At the r²SCAN level, a Cu substitutional on Ni in Al5NiRu4 (P4/mmm) (substitution level 1/4) shows a lattice constant a of 2.988 Å, a lattice constant c of 14.62 Å, a mean distance from the doped site to its 14 nearest neighbours of 2.733 Å and a change in volume per atom of 0.435 %.
According to r²SCAN, CoNi2Sn4 (C2/m) has an energy of formation of -0.08 eV per atom.
At the HSE06 level, a neutral O-site vacancy in NaO2Rb5Te (P4/mmm) (36-atom cell, μ_i = μ_i(pure element)) (remark: doubtful: it includes the strain energy of another functional's geometry) shows a defect formation energy of 2.61 eV.
According to r²SCAN, the (001) surface of AgInSn3 (C2/m) (5.8 Å film) (remark: doubtful) has a density of states within about 0.2 eV of the Fermi level of 0.379 states/eV per atom.
According to BEEF-vdW, PtCoO2 (R-3m) has a density of states within about 0.4 eV of the Fermi level of 0.263 states/eV per atom.
According to LDA, Mo3S4Te4W (Pmm2) has a calculated widest gap near the Fermi level of 0.668 eV and a calculated gap between filled and empty levels of 0.668 eV.
According to r²SCAN, Sb substituting for As (5-fold site) in HfZrGe2As2 (P4mm) (1 in 8) has a density of states within about 0.4 eV of the Fermi level of 0.318 states/eV per atom.
At the GW (G0W0 from HSE06) level, Bi2In3S6Sb (Cm) shows a calculated band gap of 1.38 eV.
According to GGA-PBEsol, Ge substituting for Al in HfRh4Zn2Al (P4/mmm) (1 in 4) has a substitution energy of 0.62 eV.
At the GGA-PBEsol level, a neutral As-on-In antisite (site 4 of 6) in In6P3AsSb2 (Pm) (24-atom cell, from the pure elements) shows a defect formation energy of 1.45 eV.
At the HSE06 level, RhGe4 (P3121) shows a density of states within about 0.4 eV of the Fermi level of 0.196 states/eV per atom.
At the r²SCAN level, a neutral Al vacancy (site 2 of 3) in Sr2MgAu3Al4 (P-4m2) (30-atom cell) shows a density of states within about 0.4 eV of the Fermi level of 0.485 states/eV per atom.
At the HSE06 level, a (110)-oriented surface of full-Heusler GaNi2Zr (film thickness 8.5 Å) shows a work function of 3.80 eV.
According to AM05, a Pb substitutional on In in InLa2Pt2 (P4/mbm) (substitution level 1/6) (remark: doubtful: it includes the strain energy of another functional's geometry) has a substitution energy of 0.05 eV.
At the PBEsol+DMFT level, a neutral Ni-site vacancy (next to 8 Ni and 4 Sb) in InNi6Sb (P4/mmm) (32-atom supercell) shows a largest lasting moment of a d shell in the paramagnet of 0.166 μB and a largest instantaneous moment of a d shell of 1.004 μB.
According to BLYP, a (11-20)-oriented surface of La2ScY (R3m) (film thickness 5.3 Å) (remark: doubtful: it includes the strain energy of another functional's geometry) has a surface energy of 0.79 J/m².
According to optB88-vdW, neutral antisite Au on the Mg sublattice in Au4Mg2SrY (R-3m) (32-atom supercell) has a density of states within about 0.4 eV of the Fermi level of 0.472 states/eV per atom.
At the r²SCAN level, a (010)-oriented surface of AlCu4Zn (C2/m) (film thickness 7.0 Å) shows a surface energy of 1.69 J/m².
At the MACE-MPA-0 (machine-learned potential) level, a Cl substitutional on Se in MgPb2S2Se (P3m1) (substitution level 1/4) shows a substitution energy of -0.78 eV.
According to MACE-MPA-0 (machine-learned potential), Cd2Hg2MgO5 (C2/m) has an energy of formation of -1.10 eV per atom.
At the r²SCAN level, a Ca substitutional on Ba in rhombohedral BTO (substitution level 1/9) shows a substitution energy of 0.31 eV.
According to AM05, a Ge substitutional on As in AsBaFMg (P4/nmm) (substitution level 1/8) (remark: doubtful: it includes the strain energy of another functional's geometry) has a substitution energy of 2.02 eV.
According to r2SCAN+D3(BJ), a two-dimensional crystal of AgI3Pb (Cmc21) (N = 2 layers) has an ionization potential of 6.37 eV.
At the MACE-MPA-0 (machine-learned potential) level, Al3CoCuNi (P4mm) shows a bulk modulus of 162 GPa.